Simulation summary

Task: estimate the r²SCAN result for Y,Ge-codoped polar orthorhombic (Pca2_1) ZrO2 with Y on 6.25% and Ge on 3.12% of the cation sites and compensating vacancies on 1.56% of the O sites (no applied stress, one SQS realization with cell contents Zr29Y2GeO63) (remark: not checked against measurements).
Answer: unit-cell parameter a 5.286 angstrom, unit-cell edge b 5.090 angstrom and c-axis lattice parameter 5.119 angstrom

Task: estimate the LC-ωPBE-D3(BJ)/SMD//B3LYP-D4 result for aqueous-phase Si–N bond scission by F⁻/NH4⁺ in the SiN_x model cluster Si(NH2)2F-NHSiH3 (explicit solvation by 3 extra waters, 1 molar etchant in preassociated form, associative channel) (remark: this method missed its lab check; the change with temperature is unreliable; probably overstates the barrier, as another protonated group would leave first; ωB97M-V's Si-N barriers are far below those from measured etch rates).
Answer: log10 of the per-bond transition state theory rate in s⁻¹ at 80 °C with 1 M preformed etchant complex 6.2

Task: estimate the HISS result for a Si vacancy near the HfO2/Si(001) interface (4-fold Si-coordinated site in Si, 8.5 Å away from interface 1, where the upper Si(001) face meets HfO2) (remark: one site in one model; one charge is only metastable; the defect moves or rebonds away from this site; not converged with the cell's size; the same calculation in HSE06 missed its lab check).
Answer: defect level (-1/-2) above EV of silicon 1.43 eV

Q: What does CCSD(T)//ωB97X-D3(BJ) give for the gas-phase dissociation AsH2(NH2) → AsH(NH2) + H (remark: not checked against measurements)?
A: The dissociation energy at 0 K is 2.90 eV.

Task: estimate the CCSD(T)//PBE0-D3(BJ) result for the gas-phase reaction As(NMe2)3 + H2O → As(NMe2)2(OH) + HNMe2 (remark: not checked against measurements).
Answer: enthalpy change of the reaction at 298 K -12.7 kJ/mol

Task: estimate the rev-vdW-DF2 result for CH2CH* → CH2C* + H* on Al/Ni-terminated NiAl(110).
Answer: transition-state C–H bond length for the bond being broken 1.77 angstrom, imaginary frequency of the transition state (magnitude, rigid slab) 654 cm-1, Bader charge on the adsorbate in the transition state (net) -1.04 e and ZPE(TS) − ZPE(reactant state) -0.12 eV

Task: estimate the harmonic transition-state theory on RPBE//rev-vdW-DF2 result for the H-transfer step from adsorbed CH3C(CH)O to the Ni(111) surface, CH3C(CH)O* → CH3C(C)O* + H*.
Answer: log10(kf/s⁻¹) at 200 °C 7.1, log10(kf/s⁻¹) at 300 °C 8.2, log10(kf/s⁻¹) at 400 °C 9.0 and log10 of the reverse rate constant in s⁻¹ at 300 °C, per site at unit coverages 7.8

Q: What does ωB97M-V//r2SCAN+rVV10 give for the reaction N-H* + MgCp2 → N-Mg(C5H5)* + CpH (first ligand exchange) on β-phase Si3N4(0001) with surface group densities of 6.0 nm⁻² (NH2) and 6.0 nm⁻² (NH) (surface supercell of 1.50 nm²) (remark: r2SCAN+rVV10 missed its lab check on barriers; a higher saddle may lie on the way; includes a rearrangement after desorption)?
A: The Ea,overall incl. desorption (largest energy increase from any state to a later one) is 1.53 eV.

Q: What does r²SCAN give for an O atom (bonded to 1 In, 2 Ga and 1 Zn; 3.89 Å from the defect) at interstitial H (charge +1; as a hydroxyl; nearest metals Ga at 2.4 Å, Zn at 2.5 Å, In at 2.9 Å, Zn at 2.9 Å and Zn at 3.0 Å) in low-density amorphous InGaZnO4 (5.24 g/cm³) (remark: not checked against measurements; a learned potential made the glass; includes a lasting rearrangement of the glass; without the cell's charged background, about 0.2 eV higher per unit of positive charge; with the core hole its sign may differ)?
A: The initial-state chemical shift of the O 1s binding energy from its mean in the defect-free film is 1.02 eV and the O 1s binding energy shift in the initial-state approximation, relative to the same atom without the defect is 0.01 eV.

Task: estimate the transition-state theory on ωB97M-V//r2SCAN+rVV10 with a CCSD(T) cluster correction result for the reaction SiCl2(g) + Cl* → SiCl3* (insertion in a surface bond) at a surface Si atom on Cl-covered Si(001)-2×1 (2.36 nm² cell) (remark: not checked against measurements).
Answer: log10 of the rate coefficient in s⁻¹ for crossing the barrier out of the adsorbed state at 800 °C 8.9

Q: What does RPBE//rev-vdW-DF2 give for CH3C(CH2)O* → CH3CO* + CH2* on Cu(111) (remark: not checked against measurements)?
A: The ΔE_rxn (species adsorbed separately) is 1.40 eV.

Task: estimate the r2SCAN+rVV10 result for 4H-SiC(0001), with one H on each top Si atom, after adsorbing 2.0 HCl per nm² (cell area 0.98 nm²) (remark: a rebuilt layer, which a real surface needn't reach; on the hexagonally stacked one of this polytype's two terraces; this method missed its lab check on level shifts).
Answer: VBM of the upper half of the slab vs. vacuum -6.62 eV and lowest unoccupied state in the upper half of the slab, referenced to the vacuum level -3.53 eV

Task: estimate the LAK + Landauer transport result for Ti at the symmetric (11-21)[1-100] tilt GB in Ru (hcp) (Ru-site substitution, solute areal density 4.77 nm⁻²) (remark: the same calculation in r2SCAN missed its lab check on pure metals' clean boundaries; may not be converged).
Answer: solute-induced increase in specific grain boundary resistance 0.254 fΩ m², specific resistance (resistance × area) 0.652 fΩ m², mean electron reflection probability 50.6 % and Landauer conductance divided by cross-sectional area 0.7769 ×10¹⁵ S/m²

Q: What does ωB97M-V/C-PCM//B3LYP-D4 give for the aqueous cleavage of the Si-C bond of SiF3-CH3 (a cluster model of a low-k organosilicate) by acid hydrolysis with H3O⁺ (2 further explicit waters, etchant at 1 mol/L, associative path) (remark: this method missed its lab check; the change with temperature is unreliable; probably too high, as the hydronium must stay beside the bond)?
A: The common logarithm of the transition-state theory (TST) rate per bond per second in 1 molar etchant at 80 °C is -17.9 and the common logarithm of the transition-state theory (TST) rate per bond per second in 1 molar etchant at 160 °C is -13.8.

Task: estimate the a collision-limit estimate on r2SCAN-D4//PBE0-D3(BJ) result for the gas-phase reaction SiH3(OiPr) → SiH2(OiPr) + H (remark: not checked against measurements).
Answer: log10 k∞ (s⁻¹), upper bound, 200 °C -23.6, log10 k∞ (s⁻¹), upper bound, 300 °C -16.5 and log10 k∞ (s⁻¹), upper bound, 400 °C -11.6

Q: What does RPBE on r2SCAN geometries give for Rh-site Nb at the (111) ISF in Rh in Fm-3m (remark: not checked against measurements)?
A: The ΔE_seg (site adjacent to the fault plane, nearest position, negative = segregation favored) is -0.165 eV.

Q: What does transition-state theory on rev-vdW-DF2//r2SCAN+rVV10 give for the reaction O-H* + SnCl4 → O-SnCl3* + HCl on amorphous Al2O3 with 7.2×10¹⁴ OH/cm² (1.11 nm² slab cell, gas phase at 10 Pa) (remark: this method missed its lab check on sticking probabilities; one patch of a glass that a learned potential made; other bonds change too; the adsorbed product is no minimum; the products lie above the transition state; the slab has a lower form)?
A: The log10(r_net / s⁻¹) per site at 150 °C, competing reactions neglected is 3.5, the log10(r_net / s⁻¹) per site at 250 °C, competing reactions neglected is 3.4, the log10(r_net / s⁻¹) per site at 350 °C, competing reactions neglected is 2.9 and the log10(r_net / s⁻¹) per site at 450 °C, competing reactions neglected is 2.4.

Task: estimate the ωB97X-D3(BJ) result for the transition state for the gas-phase addition reaction WOF4 + H2 → WH(OH)F4 (singlet pathway).
Answer: breaking H-H bond distance 1.13 angstrom, Mayer bond index of the cleaving H–H bond 0.32, forming W–H bond length 1.87 angstrom, Mayer bond order between the bond-forming W and H atoms 0.62, forming H–O bond length 1.20 angstrom and Mayer bond order between the bond-forming H and O atoms 0.43

Q: What does ωB97M-V//ωB97X-D3(BJ) give for the gas-phase dissociative ionization e⁻ + HfOCl2 → HfCl2 + O⁺ + 2 e⁻ (remark: not checked against measurements)?
A: The thermodynamic threshold energy at 0 K is 20.87 eV.

Q: What does RPBE on r2SCAN geometries give for rhodium interstitial in amorphous Ta39Al14N47 (seeded in the largest open-volume sites and relaxed, site-averaged) (remark: not checked against measurements; a learned potential made the glass)?
A: The solution energy relative to bulk Rh is 0.71 eV.

Task: estimate the LAK on r2SCAN geometries result for an O atom (bonded to 2 In and 1 Ga; 1.82 Å from the defect) at interstitial H (charge -1; as a hydroxyl; nearest metals In at 2.4 Å, In at 2.5 Å, Ga at 2.6 Å, Zn at 2.7 Å and Zn at 2.8 Å) in amorphous In-Ga-Zn-O (In:Ga:Zn = 3:1:2) (remark: such values missed their lab check; a learned potential made the glass; metals trap two of the electrons, and in HSE06 such forms are almost never as stable as charge +1).
Answer: nuclear quadrupole coupling constant C_Q of ¹⁷O 4.68 MHz

Q: What does transition-state theory on r2SCAN+rVV10 give for isopropoxodimethylaluminium adsorbed on a full inhibitor layer of bis(dimethylamino)dimethylsilane (bound by SiMe2(NMe2)2 → SiC4H12N* + C2H6N*; 1.3 per nm²) on W(110) (clean surface) (1.48 nm² slab cell, gas phase at 10 Pa) (remark: not checked against measurements; with estimated vibrations)?
A: The common logarithm of the fraction of sites occupied by the intact molecule at equilibrium at 250 °C, disregarding reactions is -8.2.

Task: estimate the optB88-vdW//rev-vdW-DF2 result for the H-transfer step from adsorbed CH3CH(CH)NC(CH3)NCH(CH3)CH3 to the Co(0001) surface, CH3CH(CH)NC(CH3)NCH(CH3)CH3* → CH3CH(CH)NC(CH3)NCH(CH2)CH3* + H* (remark: not checked against measurements).
Answer: ΔE_rxn (species adsorbed separately) 0.13 eV

Task: estimate the scalar-relativistic r2SCAN result for the S + Bi system (two neutral atoms in free space) (lowest-energy spin-unrestricted solution found).
Answer: N↑ − N↓ at 1.3 Å separation 1, N↑ − N↓ at 1.4 Å separation 1, N↑ − N↓ at 1.5 Å separation 1, N↑ − N↓ at 1.6 Å separation 1, N↑ − N↓ at 1.8 Å separation 1 and N↑ − N↓ at 2 Å separation 1

Task: estimate the r2SCAN on r2SCAN+rVV10 geometries result for a C atom (in C4H12NOSi; bonded to 2 H, N and C; one of 2 alike) of the adsorbed product of the step O-SiH2(NEt2)* + N2O → O-SiH(NEt2)(OH)* + N2 (earlier: SiH2(NEt2)2 binds at O-H and loses NEt2 as HNEt2) on α-cristobalite SiO2(101) surface with 4.9 single silanol groups per nm² (0.61 nm⁻² coverage) (remark: the product may have lower forms).
Answer: ground-state q_Bader(C) 0.34 e, QTAIM charge of C in the presence of the core hole, including the hole's charge -0.74 e, core-hole-induced increase in the adsorbate's Bader electron count (overestimates CT) 0.07 and peak-to-peak variation of the initial-state carbon 1s shift among like atoms 0.27 eV

Q: What does transition-state theory with Eckart tunneling on ωB97M-V//ωB97X-D3(BJ) give for the bimolecular gas-phase exchange MoCl4 + Si2H6 → MoHCl3 + SiH3SiH2Cl (remark: not checked against measurements)?
A: The log10 rate constant (cm3 molecule-1 s-1, 100 °C, high-P limit) is -26.9, the log10 rate constant (cm3 molecule-1 s-1, 200 °C, high-P limit) is -24.2, the log10 rate constant (cm3 molecule-1 s-1, 300 °C, high-P limit) is -22.4 and the log10 rate constant (cm3 molecule-1 s-1, 400 °C, high-P limit) is -21.1.

Task: estimate the ωB97M-V//PBE0-D3(BJ) result for the gas-phase reaction NbO(OtBu)3 → NbO(OH)(OtBu)2 + Me2C=CH2 (remark: not checked against measurements).
Answer: enthalpy change of the reaction at 298 K 75.6 kJ/mol, reaction Gibbs free energy at 298 K and 1 bar 17 kJ/mol, reaction Gibbs free energy at 500 K and 1 bar -25 kJ/mol and reaction Gibbs free energy at 700 K and 1 bar -67 kJ/mol

Q: What does HSE06 on r2SCAN geometries give for an O atom (bonded to 2 In and 1 Ga; 3.04 Å from the defect) at interstitial H (charge -1; as H on metal; nearest metals In at 2.0 Å, Ga at 2.1 Å, In at 2.2 Å, Ga at 2.6 Å and Ga at 3.0 Å) in amorphous In-Ga-Zn oxide (In:Ga:Zn = 2:2:1) (remark: such values missed their lab check; a learned potential made the glass; usually not the lowest form at this charge)?
A: The nuclear quadrupole coupling constant C_Q of ¹⁷O is 5.67 MHz.

Q: What does PBE0-D3(BJ) give for the gas-phase reaction GeH2Cl2 → GeHCl2 + H?
A: The initial-state Ge-H bond length for the ligand that is lost is 1.519 angstrom, the total Wiberg-Mayer bond order to the leaving ligand is 0.91, the relaxed force constant of the dissociating bond is 281 N/m, the sum of Bader atomic charges over the leaving ligand in the reactant is -0.29 e and the ΔE_elec for dissociation into unrelaxed fragments is 341 kJ/mol.

Q: What does PBEsol give for layered hexagonal (held flat) AlN with In on 8.33% of the cation sites, with the dopants filling whole columns along c (stress-free, Al44In4N48 cell) (remark: not checked against measurements)?
A: The unit-cell parameter a is 3.332 angstrom and the c-axis lattice parameter is 4.248 angstrom.

Q: What does ωB97M-V//ωB97X-D3(BJ) give for the gas-phase ion-pair formation e⁻ + HfCl3(NHtBu) → HfCl2(NHtBu)⁺ (rearranged) + Cl⁻ + e⁻ (remark: not checked against measurements)?
A: The thermodynamic threshold energy at 0 K is 8.14 eV.

Q: What does ωB97M-V//ωB97X-D3(BJ) give for the gas-phase dissociation BCl2(OSiMe3)⁺ → BCl(OSiMe3) + Cl⁺ (remark: not checked against measurements)?
A: The ΔE_diss(0 K) is 8.50 eV.